Computed values

glassy InGaZnO4, O atom (bonded to 1 In, 1 Ga and 2 Zn; 3.02 Å from the defect) at an O vacancy holding one H (charge -1; as H on metal; the missing O was bonded to 1 In and 3 Ga; nearest metals Ga at 2.0 Å, Ga at 2.2 Å, Ga at 2.5 Å, In at 2.5 Å and In at 2.9 Å) by LAK on r2SCAN geometries (remark: such values missed their lab check; a learned potential made the glass; metals trap two of the electrons, and in HSE06 such forms are almost never as stable as charge +1) → NQCC C_Q for ¹⁷O 2.75 MHz